First-principles data

formula & symmetry & case & theory & mean isomer shift against CaSnO3 or SnO2 [mm/s] \\
\hline
orthorhombic Sn$_2$Pd$_2$Sr$_3$ & Pbcm & 119Sn Mössbauer spectrum & r2SCAN & 1.80 \\